First-principles data

## PtCu2Ag in I-4m2, #119
PBEsol results
intrinsic resistivity at 300 K: 3 μΩ·cm